Calculated properties

With PBEsol ΔSCF on HSE06 geometries, we obtain for a Si atom (bonded to 1 H at 1.48 Å and 3 C at 1.87 to 1.90 Å; bonded to the added H; 0.7 Å into the 4H-SiC from the interface at the Si face (0001) of 4H-SiC) at an O vacancy with added 2 H (charge 0; 1.3 Å into the amorphous SiO2 from the interface at the Si face (0001) of 4H-SiC) in a stack of nitrided SiO₂ on the 4H-SiC{0001} faces (remark: atoms' shifts narrowly missed their lab check; one small model of the interface; the frozen core made Si's shifts 12% too large in test molecules) a Si 2p binding energy shift with respect to the same atom without the defect of -0.56 eV, a contribution of initial-state effects to the silicon 2p XPS shift compared with the same atom without the defect of -0.47 eV and a core-hole screening contribution to the Si 2p shift with respect to the same atom in the absence of the defect of -0.09 eV.

Calculations on a Si atom (bonded to 2 O at 1.63 to 1.66 Å and 2 Si at 2.37 to 2.43 Å; 3.8 Å from the defect's centre; 2.1 Å into the Si from the interface) at a Si vacancy (charge 0; 2.1 Å into the Si from the interface) in a stack of SiO₂ on Si(001) with in-plane ε_xx = ε_yy = +1.5% (tensile) with PBEsol ΔSCF on HSE06 geometries (remark: atoms' shifts narrowly missed their lab check; one small model of the interface; atoms move off their sites; the frozen core made Si's shifts 12% too large in test molecules) yield a binding-energy shift of the Si 2p photoemission line from its mean position in the defect-free Si interior of 1.46 eV, an initial-state term of the Si 2p XPS chemical shift, measured from the mean peak position within the Si layer of the defect-free model of 0.89 eV and a total minus initial-state Si 2p binding energy shift, both relative to the interior average of the defect-free Si of 0.57 eV.

Calculations on a Si atom (bonded to 3 N at 1.79 to 1.86 Å and 1 Ga at 2.47 Å; 1.6 Å from the defect's centre; 0.8 Å into the amorphous Si3N4 from the interface at the N face (000-1) of Al0.25Ga0.75N) at an N vacancy (charge -1; 0.8 Å into the Al0.25Ga0.75N from the interface at the N face (000-1) of Al0.25Ga0.75N) in a stack of Si₃N₄/Al₀.₂₅Ga₀.₇₅N (polar faces) with r2SCAN ΔSCF on HSE06 geometries (remark: atoms' shifts narrowly missed their lab check; one small model of the interface; the frozen core made Si's shifts 12% too large in test molecules) yield a core-level shift (CLS) of Si 2p from its mean binding energy inside the pristine (defect-free) amorphous Si₃N₄ of -1.03 eV.

With PBEsol ΔSCF on HSE06 geometries, we obtain for a Si atom (bonded to 4 Si at 2.31 to 2.35 Å; 2.8 Å from the defect's centre; 5.1 Å into the Si from the interface) at interstitial H (charge +1; 5.4 Å into the Si from the interface) in a stack of Si₄O₅N₂ on (001) silicon (remark: atoms' shifts narrowly missed their lab check; one small model of the interface; the frozen core made Si's shifts 12% too large in test molecules) a binding-energy shift of the Si 2p photoemission line from its mean position in the defect-free Si interior of 0.22 eV, an initial-state term of the Si 2p XPS chemical shift, measured from the mean peak position within the Si layer of the defect-free model of 0.21 eV and a total minus initial-state Si 2p binding energy shift, both relative to the interior average of the defect-free Si of 0.01 eV.

Calculations on a Si atom (bonded to 3 O at 1.58 to 1.62 Å and 1 Cl at 2.00 Å; bonded to the added Cl; 4.2 Å into the amorphous SiO2 from the interface) at a Si dangling bond (backed by three O) with added Cl (charge 0; 4.6 Å into the amorphous SiO2 from the interface) in a stack of SiO2 on Si0.75Ge0.25(110) strained to Si with PBEsol ΔSCF on HSE06 geometries (remark: atoms' shifts narrowly missed their lab check; one small model of the interface; the frozen core made Si's shifts 12% too large in test molecules) yield a Si 2p binding energy shift with respect to the same atom without the defect of 0.49 eV, a contribution of initial-state effects to the silicon 2p XPS shift compared with the same atom without the defect of 0.64 eV and a core-hole screening contribution to the Si 2p shift with respect to the same atom in the absence of the defect of -0.15 eV.

With HSE06 ΔSCF, we obtain for a Si atom (bonded to 1 H at 1.65 Å, 2 Si at 2.33 Å and 2 Ge at 2.37 to 2.57 Å; bonded to the added H; 1.0 Å into the Si from the interface) at interstitial H (charge -1; 1.9 Å into the Si from the interface) in a stack of pseudomorphic Ge on Si(001) (remark: atoms' shifts narrowly missed their lab check; one small model of the interface; the frozen core made Si's shifts 12% too large in test molecules) a Si 2p binding energy shift with respect to the same atom without the defect of -0.41 eV.

With PBEsol ΔSCF on HSE06 geometries, we obtain for a Si atom (bonded to 2 Si at 2.33 to 2.34 Å and 1 Ge at 2.38 Å; 0.0 Å from the defect's centre; 0.7 Å into the Si0.5Ge0.5 from the interface) at a Si dangling bond (backed by two Si and one Ge, a model of the Pb1 centre) (charge -1; 0.7 Å into the Si0.5Ge0.5 from the interface) in a stack of SiO₂/Si₀.₅Ge₀.₅(001) stack with the Si₀.₅Ge₀.₅ coherently strained to silicon (remark: atoms' shifts narrowly missed their lab check; one small model of the interface; the alloy is an ordered stand-in; the frozen core made Si's shifts 12% too large in test molecules) a Si 2p binding energy shift with respect to the same atom without the defect of -1.29 eV, a contribution of initial-state effects to the silicon 2p XPS shift compared with the same atom without the defect of -1.05 eV and a core-hole screening contribution to the Si 2p shift with respect to the same atom in the absence of the defect of -0.24 eV.

Calculations on a Si atom (bonded to 1 O at 1.63 Å, 1 S at 1.99 Å and 2 Ge at 2.45 to 2.46 Å; bonded to the added S; 0.1 Å into the Si0.75Ge0.25 from the Si0.75Ge0.25/SiO2 interface at the channel's lower face) at a Si dangling bond (backed by two Ge and one O) with added S (charge 0; spin moment 1 μB; 0.8 Å into the amorphous SiO2 from the Si0.75Ge0.25/SiO2 interface at the channel's lower face) in a stack of HfO₂/SiO₂/Si₀.₇₅Ge₀.₂₅(001) (channel strained to Si) with r2SCAN ΔSCF on HSE06 geometries (remark: atoms' shifts narrowly missed their lab check; one small model of the interface; the alloy is an ordered stand-in; the mean of any spin-split line; includes a move of the unpaired electrons, which photoemission may not show; the frozen core made Si's shifts 12% too large in test molecules) yield a Si 2p binding energy minus its average over interior sites of the Si₀.₇₅Ge₀.₂₅ without the defect of 0.53 eV.